{"formula": "monoclinic double perovskite La2MgHfO6", "case": "temperature: 600", "xc": "Boltzmann equation in r²SCAN", "r2SCAN direction-averaged lattice thermal conductivity κL at 600 K [W/(m K)]": 2.23, "smallest principal value of the lattice thermal conductivity tensor at 600 K from the Boltzmann transport equation with r²SCAN [W/(m K)]": 2.00, "anisotropy factor κ_lat(max)/κ_lat(min) at T = 600 K from the BTE with the r2SCAN meta-GGA": 1.18, "⟨Γ/ω⟩ (phonon BTE, r2SCAN, 600 K) [%]": 5.93, "proportion of κL due to wave-like phonon tunnelling at 600 K (Boltzmann equation, r2SCAN) [%]": 26.97}
{"formula": "fergusonite LaNbO4", "sg": "C2/c", "case": "temperature: 600", "xc": "Boltzmann equation in r²SCAN", "r2SCAN direction-averaged lattice thermal conductivity κL at 600 K [W/(m K)]": 1.73, "smallest principal value of the lattice thermal conductivity tensor at 600 K from the Boltzmann transport equation with r²SCAN [W/(m K)]": 1.50, "anisotropy factor κ_lat(max)/κ_lat(min) at T = 600 K from the BTE with the r2SCAN meta-GGA": 1.27, "⟨Γ/ω⟩ (phonon BTE, r2SCAN, 600 K) [%]": 7.30, "proportion of κL due to wave-like phonon tunnelling at 600 K (Boltzmann equation, r2SCAN) [%]": 37.00}
{"formula": "La2ThGeNb2O12", "sg": "C2/c", "case": "temperature: 600", "xc": "Boltzmann equation in r²SCAN", "r2SCAN direction-averaged lattice thermal conductivity κL at 600 K [W/(m K)]": 1.46, "smallest principal value of the lattice thermal conductivity tensor at 600 K from the Boltzmann transport equation with r²SCAN [W/(m K)]": 1.37, "anisotropy factor κ_lat(max)/κ_lat(min) at T = 600 K from the BTE with the r2SCAN meta-GGA": 1.16, "⟨Γ/ω⟩ (phonon BTE, r2SCAN, 600 K) [%]": 6.16, "proportion of κL due to wave-like phonon tunnelling at 600 K (Boltzmann equation, r2SCAN) [%]": 51.72}